First-principles data

1. α-aluminum(III) oxide, defect pair of a substitutional Zn impurity at the Al site and a substitutional F impurity at the O site (Zn(Al)–F(O)), charge -1, spin 1/2, about C1 symmetry, nucleus: Al with 6 O at 1.85 to 1.98 Å, 4.71 Å from the atom with the most spin: r2SCAN on HSE06 geometries (remark: this charge is never the stable one) quadrupole coupling eQVzz/h of ²⁷Al 2.00 MHz, net spin on the atom (in its Voronoi cell) 0.010 electrons
2. aluminium nitride, defect pair of a substitutional Zr impurity at the Al site and a substitutional Mg impurity at the Al site (Zr(Al)–Mg(Al)), charge -1, spin 1/2, about Cs symmetry, nucleus: Al with 4 N at 1.83 to 1.90 Å, 3.13 Å from the atom with the most spin, mean of 2 alike: PBEsol on HSE06 geometries quadrupole coupling eQVzz/h of ²⁷Al 3.49 MHz, net spin on the atom (in its Voronoi cell) 0.009 electrons